cubic CsAu (Pm3̄m) / DFT (PBEsol) / mean electron mass: 0.22 m_e
cubic Rb₄I₃F (Pm3̄m) / DFT-LDA / mean electron mass: 0.35 m_e
trigonal GaB₂N₂P (P3m1) / r2SCAN meta-GGA / mean electron mass: 0.41 m_e
SrPbMo2O8 (I-4) / DFT (PBEsol) / mean electron mass: 1.65 m_e